We ran revPBE on copper aluminum gallium oxide (Cu<sub>2</sub>AlGaO<sub>4</sub>) (space group P-31m, trigonal) (remark: doubtful) and found that its m<sub>h</sub>* (harmonic average over directions) is 4.113 m_0. We ran GGA-PBE on barium lead tin oxide (Ba<sub>4</sub>PbSn<sub>5</sub>O<sub>15</sub>) (space group P4/mmm, tetragonal) (shear strain of +4.5% between the [100] and [001] directions) (remark: doubtful) and found that its m<sub>h</sub>* (harmonic average over directions) is 1.088 m_0. When ordered Hf<sub>0.5</sub>Zr<sub>0.5</sub>O<sub>2</sub> (space group P2<sub>1</sub>/m, monoclinic) is calculated with GGA-PBE (remark: doubtful: the differences between the cells may be largely numerical noise or rounding), the m<sub>h</sub>* (harmonic average over directions) is 1.617 m_0. We ran GGA-PBE on 24R-zinc sulfide (biaxial ε<sub>∥</sub> = -1.5%, (11-20) plane) and found that its m<sub>h</sub>* (harmonic average over directions) is 0.404 m_0, its elastic strain energy is 3.930 meV per atom and its average in-plane normal stress (+ tensile, − compressive) is -1.918 GPa. As measured, unstrained ZnS (wurtzite, P63mc) has a hole mass of 0.6 m_e.